{"compound": "PdAuSn6Sb2", "space_group": "C2", "system": "(100) surface, 17.4 Å film", "method": "DFT (LDA)", "remark": "doubtful: the cells may differ in a second way, such as a distortion that only some of them made, so their differences needn't come from the stated change", "work function [eV]": 4.54}
{"compound": "Mg9Si5", "space_group": "P63/m", "system": "Ga substituting for Si (site 2 of 3), 1 in 10", "method": "PET-MAD-S 1.6 (machine-learned potential)", "substitution energy [eV]": 0.02}
{"compound": "hexagonal ZnC", "space_group": "P6_3/mmc, #194", "system": "Ni replacing Zn, doped with 6.25% nickel", "method": "DFT (r2SCAN)", "density of states within about 0.4 eV of the Fermi level [states/eV per atom]": 0.169}
{"compound": "cubic ordered Mg0.75Hg0.25Se", "space_group": "P-43m, #215", "system": "S replacing Se, substituted fraction x = 1/16", "method": "DFT (r2SCAN)", "substitution energy [eV]": -0.26}
{"compound": "LaCrP2O8", "space_group": "P-3", "system": "neutral O vacancy (3-fold site), 36-atom cell", "method": "optB88-vdW", "net spin moment of the cell [μB]": 9, "largest spin moment on one atom [μB]": 2.834}
{"compound": "orthorhombic Mg4LaCePtCu", "space_group": "Amm2, #38", "method": "DFT (LDA)", "volume [Å³/atom]": 21.4}
{"compound": "orthorhombic BaMgCdPAs", "space_group": "Cmc2_1, #36", "method": "PET-MAD-S 1.6 (machine-learned potential)", "elastic Debye temperature [K]": 204.9}
{"compound": "trigonal Mg3Y3RhAgCu", "space_group": "P3, #143", "system": "neutral N interstitial, supercell size: 27 atoms, reference: pure elements", "method": "optPBE-vdW", "remark": "doubtful: it includes the strain energy of another functional's geometry", "defect formation energy [eV]": -1.93}
{"compound": "tetragonal Mg5PdCu4", "space_group": "P4/mmm, #123", "system": "(110) slab, 4.4 Å thin film", "method": "hybrid DFT (HSE06)", "density of states within about 0.2 eV of the Fermi level [states/eV per atom]": 0.389}
{"compound": "tetragonal MnCo4Ni4", "space_group": "I4/mmm, #139", "method": "DFT-PBEsol", "density of states within about 0.2 eV of the Fermi level [states/eV per atom]": 1.269, "spin polarisation near the Fermi level [%]": -48.05, "shear modulus (Hill average) [GPa]": 100.2, "Young's modulus (Hill average) [GPa]": 259.6, "elastic constant C11 [GPa]": 387.8, "elastic constant C12 [GPa]": 74.77}
{"compound": "tetragonal Rh3PtAl4", "space_group": "P4/mmm, #123", "system": "(110) slab, 4.1 Å thin film", "method": "DFT (r2SCAN)", "calculated band gap [eV]": 0.00}
{"compound": "monoclinic ordered In0.3Ga0.5Al0.2As0.2Sb0.8", "space_group": "Pm, #6", "method": "DFT (r2SCAN)", "energy of mixing from In4AlAsSb4 and Ga4AlAsSb4 in the R3m structure [meV/atom]": 22.27}